First-principles data

When the point defect Mn_In in bixbyite diindium trioxide (charge 0, spin 2, on the In site with 6 O at a mean 2.19 Å, about C2 symmetry, nucleus: In with 6 O at 2.14 to 2.25 Å, 3.39 Å from the atom with the most spin, mean of 2 alike) is calculated with DFT-HSE06, the quadrupole coupling eQVzz/h of ¹¹⁵In is -132 MHz, the field-gradient asymmetry η is 0.68, the net spin on the atom (in its Voronoi cell) is 0.002 electrons, the net s spin on the atom (in its PAW sphere) is 0.001 electrons and the net p spin on the atom (in its PAW sphere) is 0.001 electrons.